{"compound": "reduced-density amorphous InGaZnO4 (ρ = 5.24 g cm⁻³)", "system": "24 In atoms, defect-free, quenched sample 2", "method": "LAK on r2SCAN geometries", "remark": "such values missed their lab check, which had only other elements; a learned potential made the glass", "site-averaged absolute value of C_Q for ¹¹⁵In (all In sites) [MHz]": 206, "¹¹⁵In QCC C_Q (mean magnitude over the 3 atoms with an oxygen coordination number of 4) [MHz]": 301, "¹¹⁵In QCC C_Q (mean magnitude over the 13 atoms with an oxygen coordination number of 5) [MHz]": 219, "¹¹⁵In QCC C_Q (mean magnitude over the 7 atoms with an oxygen coordination number of 6) [MHz]": 144}